AuAg8, (110)-cut slab, about 12 Å thick ({100} on the underlying cubic axes), with In for the outermost Ag / DFT (PBEsol) / work function φ: 3.93 eV
Ta2VMoC2 in P3m1 / hybrid DFT (HSE06) / electronic DOS in a window of about ±0.4 eV centered on the Fermi energy: 0.334 states/eV per atom